{"formula": "magnesium cadmium zinc sulfide (MgCdZnS3)", "sg": "P3m1, No. 156", "xc": "GGA-PBE", "calculated band gap [eV]": 1.81}